Computed values

SrAl2As2O7 (R-3c) / r2SCAN / mass density: 3.64 g/cm³ / E_hull (compound itself excluded from the hull): -3 meV atom⁻¹ / cohesive energy: 5.41 eV atom⁻¹
Sr4Nb3O10 (strontium niobium oxide) (I4/mmm, #139) / r2SCAN / mass density: 5.61 g/cm³ / E_hull (compound itself excluded from the hull): 11 meV atom⁻¹ / cohesive energy: 6.30 eV atom⁻¹ / DOS at E_F: 0.24 per eV per atom
Dion–Jacobson perovskite RbSr2Nb3O10 / r2SCAN / mass density: 4.93 g/cm³ / E_hull (compound itself excluded from the hull): -5 meV atom⁻¹ / cohesive energy: 6.31 eV atom⁻¹
La4AuTe3 (lanthanum gold telluride) (Pm-3m, #221) / r2SCAN / mass density: 7.05 g/cm³ / cohesive energy: 4.79 eV atom⁻¹ / DOS at E_F: 0.83 per eV per atom
Hg5Ga2S8 (mercury gallium sulfide) (I-4m2, #119) / r2SCAN+rVV10 / mass density: 6.49 g/cm³ / E_hull (compound itself excluded from the hull): 39 meV atom⁻¹ / cohesive energy: 2.70 eV atom⁻¹
AuCdIn (F-43m) / r2SCAN / mass density: 10.15 g/cm³ / E_hull (compound itself excluded from the hull): -6 meV atom⁻¹ / cohesive energy: 2.55 eV atom⁻¹ / DOS at E_F: 0.35 per eV per atom
Cu2CdSnSeS3 (Cm, #8) / r2SCAN / mass density: 5.04 g/cm³ / E_hull (compound itself excluded from the hull): 18 meV atom⁻¹ / cohesive energy: 3.43 eV atom⁻¹
RbLa2Ag3Te8 (P4mm) / r2SCAN+rVV10 / mass density: 6.67 g/cm³ / E_hull (compound itself excluded from the hull): 24 meV atom⁻¹ / cohesive energy: 3.66 eV atom⁻¹ / DOS at E_F: 0.24 per eV per atom
In2AlSb3 (indium aluminum antimonide) (I-4m2, #119) / r2SCAN / mass density: 5.19 g/cm³ / E_hull (compound itself excluded from the hull): 10 meV atom⁻¹ / cohesive energy: 2.92 eV atom⁻¹
TbCu6Al6 (Immm) / r2SCAN / mass density: 6.28 g/cm³ / E_hull (compound itself excluded from the hull): -24 meV atom⁻¹ / DOS at E_F: 0.23 per eV per atom
Ba2MgCoCr2F14 (C2/c, #15) / r2SCAN+U / mass density: 4.67 g/cm³ / E_hull (compound itself excluded from the hull): 27 meV atom⁻¹
CoPd2F9 (cobalt palladium fluoride) (P-3, #147) / r2SCAN / mass density: 4.98 g/cm³ / E_hull (compound itself excluded from the hull): 1 meV atom⁻¹ / cohesive energy: 3.44 eV atom⁻¹
LuNi5 intermetallic (P6/mmm, #191) / r2SCAN / mass density: 10.04 g/cm³ / E_hull (compound itself excluded from the hull): -15 meV atom⁻¹ / cohesive energy: 4.90 eV atom⁻¹ / DOS at E_F: 0.72 per eV per atom
Ag2MnGeS4 (I-4, #82) / r2SCAN / mass density: 4.43 g/cm³ / E_hull (compound itself excluded from the hull): -8 meV atom⁻¹ / cohesive energy: 3.60 eV atom⁻¹
Ti2ZnIn (P4/mmm) / PBEsol / mass density: 6.89 g/cm³ / E_hull (compound itself excluded from the hull): 10 meV atom⁻¹ / DOS at E_F: 1.11 per eV per atom
Ba2ZnUO6 (Fm-3m) / r2SCAN+U / mass density: 7.55 g/cm³ / E_hull (compound itself excluded from the hull): 8 meV atom⁻¹
K3Ni2F7 (potassium nickel fluoride) (I4/mmm, #139) / r2SCAN+U / mass density: 3.60 g/cm³ / E_hull (compound itself excluded from the hull): 0 meV atom⁻¹
LaAuO (lanthanum gold oxide) (P4/nmm, #129) / r2SCAN / mass density: 9.42 g/cm³ / E_hull (compound itself excluded from the hull): -14 meV atom⁻¹ / cohesive energy: 5.80 eV atom⁻¹
MgHgSeS (P3m1, #156) / r2SCAN+rVV10 / mass density: 5.41 g/cm³ / E_hull (compound itself excluded from the hull): 133 meV atom⁻¹ / cohesive energy: 2.93 eV atom⁻¹
Ni3RhSi4 (Pmn21) / r2SCAN / mass density: 6.52 g/cm³ / E_hull (compound itself excluded from the hull): -2 meV atom⁻¹ / cohesive energy: 5.33 eV atom⁻¹ / DOS at E_F: 0.24 per eV per atom
FeNbTe3 (P21/m) / r2SCAN / mass density: 6.23 g/cm³ / E_hull (compound itself excluded from the hull): 4 meV atom⁻¹ / cohesive energy: 3.96 eV atom⁻¹
ErZn2 (Imma) / r2SCAN / mass density: 8.66 g/cm³ / E_hull (compound itself excluded from the hull): -48 meV atom⁻¹ / DOS at E_F: 0.48 per eV per atom
TlSe-type In0.5Ga0.5Te (I4/mcm, #140) / r2SCAN+rVV10 / mass density: 6.12 g/cm³ / E_hull (compound itself excluded from the hull): 79 meV atom⁻¹ / cohesive energy: 3.02 eV atom⁻¹ / DOS at E_F: 0.05 per eV per atom
chalcopyrite-type ZnSnSb2 / r2SCAN / mass density: 5.62 g/cm³ / E_hull (compound itself excluded from the hull): -39 meV atom⁻¹ / cohesive energy: 2.55 eV atom⁻¹ [experiment: density = 5.752 g/cm³ (chalcopyrite, X-ray)]